DFT results

crystal; space group; case; theory; remark; result
germanium(II) sulfide (GeS); -; 2D form; DFT (PBE); -; electron affinity χ 3.3 eV
orthorhombic magnesium mercury zinc telluride MgHg3ZnTe5; Imm2; +1.5% biaxial strain in (100), no Poisson relaxation; DFT (PBEsol); -; "strain-induced change in total energy 4.091 meV per atom; average in-plane normal stress (+ tensile, − compressive) 1.313 GPa"
Mo2SSe3; Imm2; +2% biaxial strain in the (010) plane, other dimensions held; GFN1-xTB (tight binding); doubtful: it relaxed to a cell whose proportions differ from the given one's by over 8%; "hole effective mass (harmonic mean over directions) 1.317 m0; strain-induced change in total energy 7.701 meV per atom; average in-plane normal stress (+ tensile, − compressive) 3.041 GPa"
trigonal TaSi2C2Sn; P3m1; -; DFT-LDA; -; density of states within about 0.2 eV of the Fermi energy 0.532 states/eV per atom
cubic V6GaPb intermetallic; Pm-3; -; SCAN; -; computed electronic band gap 0.0 eV
monoclinic HfTiN2O; Cm; -; DFT (PBE); -; computed electronic band gap 1.6 eV
orthorhombic GeSiO4; Cmmm; -; DFT (PBEsol); -; longest Si–X distance (X = first-shell neighbor) 1.799 Å
cubic NaPb intermetallic; Pm-3m; -; DFT (PBE); doubtful: it includes the strain energy of another functional's geometry; energy relative to the P4/mmm phase 8.65 meV per atom